DFT results

Ba2FeO9Sn2Sr (P3m1)
functional: HISS
computed energy band gap: 0.00 eV

beta-USi2 (P6/mmm)
functional: DFT-HSE06
computed energy band gap: 0.00 eV